DFT results

monoclinic zirconia, V_O-Ta_Zr, charge +1, on the O site with 4 Zr at 2.15 to 2.27 Å; DFT (r2SCAN) (remark: such values missed their lab check, which had only other elements); initial-state Zr 3d binding-energy shift from the perfect crystal (one atom 2.6 Å from the defect's centre): -0.13 eV; initial-state Zr 3d binding-energy shift from the perfect crystal (mean over 2 atoms 2.7 Å from the defect's centre): 0.01 eV; initial-state Zr 3d binding-energy shift from the perfect crystal (one atom 3.8 Å from the defect's centre): 0.23 eV; initial-state Zr 3d binding-energy shift from the perfect crystal (one atom 4.1 Å from the defect's centre): 0.24 eV